Calculated properties

1. ZrHfO4 (Pc), Sr-Ti pair (Sr_Hf–Ti_Hf), polar orthorhombic phase, Hf and Zr in alternate (001) planes, charge -1, spin 1/2, about C1 symmetry, nucleus: O with 1 O at 2.07 Å, 2 Zr at 2.15 to 2.40 Å and 2 Hf at 2.16 to 2.27 Å, 2.07 Å from the atom with the most spin: DFT-HSE06 (remark: this charge is never the stable one) isotropic ¹⁷O hyperfine coupling a -79.3 MHz, axial ¹⁷O hyperfine coupling b (A∥ = a + 2b) -60.0 MHz, quadrupole coupling eQVzz/h of ¹⁷O -5.63 MHz, field-gradient asymmetry η 0.18, net spin on the atom (in its Voronoi cell) 0.363 electrons, net s spin on the atom (in its PAW sphere) 0.012 electrons
2. MgO, F-Ti pair (F_O–Ti_Mg), charge +1, spin 1, about C4v symmetry, nucleus: O with 6 Mg at 2.08 to 2.15 Å, 3.62 Å from the atom with the most spin, mean of 4 alike: r²SCAN on HSE06 geometries (remark: in a test radical the isotropic part was over 25% off the all-electron value) isotropic ¹⁷O hyperfine coupling a -0.22 MHz, axial ¹⁷O hyperfine coupling b (A∥ = a + 2b) -0.28 MHz
3. tetragonal TiSrO3, Cr atom occupying a Ti lattice site (Cr_Ti), charge 0, spin 1, about C1 symmetry, nucleus: O with 1 Ti at 1.89 Å, 1 Cr at 2.01 Å and 2 Sr at 2.65 to 2.67 Å, 2.01 Å from the atom with the most spin: PBEsol on HSE06 geometries (remark: some of the distortion may be the host's own) isotropic ¹⁷O hyperfine coupling a 1.72 MHz, axial ¹⁷O hyperfine coupling b (A∥ = a + 2b) -1.23 MHz, quadrupole coupling eQVzz/h of ¹⁷O -1.81 MHz, net spin on the atom (in its Voronoi cell) 0.004 electrons
4. monoclinic HfO2, Ca-W pair (Ca_Hf–W_Hf), charge -1, spin 1/2, about C1 symmetry, nucleus: O with 1 W at 2.14 Å and 3 Hf at 2.16 to 2.26 Å, 2.14 Å from the atom with the most spin: PBEsol on HSE06 geometries isotropic ¹⁷O hyperfine coupling a -0.64 MHz, axial ¹⁷O hyperfine coupling b (A∥ = a + 2b) -3.77 MHz, quadrupole coupling eQVzz/h of ¹⁷O -1.97 MHz, net spin on the atom (in its Voronoi cell) 0.034 electrons
5. α-Al2O3, Ir atom occupying an Al lattice site (Ir_Al), charge +2, spin 1, about C1 symmetry, nucleus: O with 3 Al at 1.93 to 2.11 Å and 1 Ir at 1.94 Å, 1.94 Å from the atom with the most spin: DD-PBE0 on HSE06 geometries isotropic ¹⁷O hyperfine coupling a -3.98 MHz, axial ¹⁷O hyperfine coupling b (A∥ = a + 2b) 5.00 MHz, quadrupole coupling eQVzz/h of ¹⁷O -4.28 MHz, net spin on the atom (in its Voronoi cell) 0.099 electrons
6. monoclinic ZrO2, Ca-vacancy pair (Ca_Zr–V_O), charge -1, spin 1/2, on the O site with 3 Zr at a mean 2.09 Å, about C1 symmetry, nucleus: O with 3 Zr at 2.09 to 2.26 Å and 1 Ca at 2.34 Å, 4.54 Å from the atom with the most spin: PBEsol on HSE06 geometries isotropic ¹⁷O hyperfine coupling a -3.35 MHz, axial ¹⁷O hyperfine coupling b (A∥ = a + 2b) -2.83 MHz, quadrupole coupling eQVzz/h of ¹⁷O 1.64 MHz, net spin on the atom (in its Voronoi cell) 0.037 electrons
7. rutile GeO2 (P42/mnm), Ga atom occupying a Ge lattice site (Ga_Ge), charge 0, spin 1/2, about Cs symmetry, nucleus: O with 3 Ge at 1.87 to 1.93 Å, 2.6 Å from the atom with the most spin, mean of 2 alike: DFT-HSE06 isotropic ¹⁷O hyperfine coupling a -2.33 MHz, axial ¹⁷O hyperfine coupling b (A∥ = a + 2b) -5.05 MHz, quadrupole coupling eQVzz/h of ¹⁷O 7.51 MHz, field-gradient asymmetry η 0.05, net spin on the atom (in its Voronoi cell) 0.024 electrons, net s spin on the atom (in its PAW sphere) 0.001 electrons
8. cassiterite (SnO2), Au atom occupying a Sn lattice site (Au_Sn), charge 0, spin 1/2, about C2h symmetry, nucleus: O with 1 Au at 2.03 Å and 2 Sn at 2.07 to 2.10 Å, 2.03 Å from the atom with the most spin, mean of 2 alike: PBEsol on HSE06 geometries isotropic ¹⁷O hyperfine coupling a -16.5 MHz, axial ¹⁷O hyperfine coupling b (A∥ = a + 2b) -5.04 MHz, quadrupole coupling eQVzz/h of ¹⁷O 9.06 MHz, net spin on the atom (in its Voronoi cell) 0.029 electrons